the Wannier-Mott model (on r²SCAN's masses and permittivity) gives ilmenite-type TiSnO3 in R-3 (remark: by the Wannier-Mott model) a computed exciton binding energy included in the optical gap of 0.17 eV.
r²SCAN+rVV10 predicts that Zr$_{6}$TlAl$_{6}$C$_{9}$Sb$_{2}$ in P$\bar{3}$m1 has a Wulff-averaged surface energy of 0.83 J/m^2, a dominant facet family's share of the equilibrium crystal shape (ECS) area of 71 %, an equilibrium crystal shape (ECS) flatness of 4.58, an elongation of the equilibrium morphology of 1 and a ΔE$_{f}$ (5 nm particle) of -0.477 eV/atom.
DFT (r2SCAN) gives Be$_{31}$InAsTe$_{31}$ in Cm a formation enthalpy of -0.45 eV/atom.
DFT (r2SCAN) gives BaCe(O2)3 in Pm-3 a cell volume per atom of 12.8 Å3/atom.
DFT (r2SCAN) predicts that CoNi in Pmma has a formation enthalpy of -0.02 eV/atom.
DFT (r2SCAN) gives Tl7HgRu8O28 in R-3m a calculated density of 8.97 g/cm³, a decomposition energy (negative if stable) of 0 meV atom⁻¹ and an atomisation energy per atom of 4.32 eV/atom.
hybrid DFT (HSE06) gives Ba$_{3}$Cu$_{2}$Se$_{2}$F$_{4}$ in I4/mmm a computed E$_{g}$ (direct) of 2.72 eV, a computed energy gap including spin-orbit interaction of 2.64 eV, a calculated density of 5.70 g/cm³ and a decomposition energy (negative if stable) of 4 meV atom⁻¹.
DFT (r2SCAN) gives Li$_{2}$Al$_{2}$TiSi$_{3}$O$_{12}$ in P2$_{1}$ a modulus of rigidity (G) of 49 GPa and an E of 113 GPa.